formula  system  theory  remark  ¹⁷O C_Q [MHz]
InGaZnO<sub>4</sub> in the amorphous phase  O atom (bonded to 1 In, 1 Ga and 1 Zn; 3.41 Å from the defect) at interstitial H (charge -1; as a hydroxyl; nearest metals Zn at 2.4 Å, Ga at 2.4 Å, Zn at 2.7 Å, In at 3.1 Å and In at 3.3 Å)  HSE06 on r2SCAN geometries  such values missed their lab check; a learned potential made the glass; metals trap two of the electrons, and in HSE06 such forms are almost never as stable as charge +1; includes a lasting rearrangement of the glass  4.08